hybrid DFT (HSE06) predicts that a B vacancy defect paired with H in an interstitial position in BN [F4̄3m, cubic] (charge -1, spin 1/2, about Cs symmetry, nucleus: N with 4 B at 1.56 to 1.58 Å, 2.43 Å from the atom with the most spin, mean of 2 alike) has a principal ¹⁴N hyperfine value (smallest in size) of 5.06 MHz, a principal ¹⁴N hyperfine value (middle in size) of 5.12 MHz, a principal ¹⁴N hyperfine value (largest in size) of 13.5 MHz and a core-polarization part of the isotropic ¹⁴N hyperfine coupling of -2.57 MHz.